Simulation summary

Formula & Space group & Method & Remark & Heat of formation [eV atom⁻¹] & measured \\
\hline
Ca$_4$Cu$_2$SbAsBi$_2$ & Cm, #8 & r²SCAN & - & -0.8 & - \\
YAlO3 & P3m1 & GGA-PBEsol & - & -3.1 & YAlO3 (perovskite, Pnma): formation enthalpy = -1813.4 kJ/mol, or -3.7589 eV/atom (298 K) \\
MnIn2S2Se2 & P1 & r2SCAN+rVV10 & - & -0.8 & - \\
Al$_2$Cu$_2$Se$_3$S & Pm, #6 & optPBE-vdW & - & -0.6 & - \\
BiAgBaS3 & P21/m & PET-MAD-S 1.6 (machine-learned potential) & - & -1.1 & - \\
HgCaBaSb$_2$ & Cmc2$_1$, #36 & SevenNet-0 (machine-learned potential) & - & -0.9 & - \\
InGe$_2$Sb & I$\bar{4}$2d, #122 & r²SCAN & - & 0.1 & - \\
Zr$_2$CO & R3m, #160 & GGA-PBEsol & doubtful: two programs disagree under PBEsol & -1.8 & - \\
BiCd$_4$Na$_2$K$_2$As$_3$ & I4mm, #107 & GGA-PBEsol & - & -0.3 & - \\
Mo6SiAs & Pm-3 & r²SCAN & - & -0.2 & - \\
In2AlGa3As4P2 & Cm & r²SCAN & - & -0.4 & - \\
CdZn2HgSe3Te & Cm & LAK & doubtful: it includes the strain energy of another functional's geometry & -0.6 & - \\
TaKAs$_2$ & I$\bar{4}$2d, #122 & PET-MAD-S 1.6 (machine-learned potential) & - & -0.3 & - \\
Ga$_3$AgSc$_2$ & P3m1, #156 & HSE06 & - & -0.6 & - \\
Pd$_2$Si$_3$ & P6$_3$/mmc, #194 & LDA & - & -0.4 & - \\
PdAuIn2 & P-3m1 & vdW-DF-cx & - & -0.3 & - \\
Cu$_2$BaP$_4$ & Fddd, #70 & r2SCAN+rVV10 & - & -0.4 & - \\
In2AlN2As & P3m1 & r²SCAN & - & -0.3 & - \\
PdCs$_2$Te$_2$ & Immm, #71 & WC & - & -0.8 & - \\
SrBaI$_3$Cl & R3m, #160 & SevenNet-l3i5 (machine-learned potential) & - & -2.0 & - \\
Ga$_4$InPAs$_4$ & Cm, #8 & r²SCAN & - & -0.4 & - \\
BiAgLi$_2$Br$_6$ & R3, #146 & GGA-PBEsol & - & -1.1 & - \\
TiAg$_4$Te$_3$S & Cm, #8 & r2SCAN+rVV10+SOC & - & -0.4 & - \\
NaBrCl2 & P63/mmc & GGA-PBEsol & - & -1.0 & - \\